First-principles data

When an Ir-on-Zr substitution in monoclinic zirconium(IV) oxide (charge +1, spin 1, about C1 symmetry, nucleus: Zr with 7 O at 2.04 to 2.27 Å, 3.21 Å from the atom with the most spin) is calculated with HSE06 (remark: not checked against measurements; the ground state is unsure), the ⁹¹Zr nuclear quadrupole coupling constant (NQCC) is 26.5 MHz and the nuclear quadrupole coupling asymmetry η is 0.79.